Crystal & Space group & Theory & Absorptive part of the interband relative permittivity at 3 eV & Absorptive part of the interband relative permittivity at 5 eV \\
\hline
Sc5Ir6Al & Immm, no. 71 & r2SCAN & 7.8 & 18 \\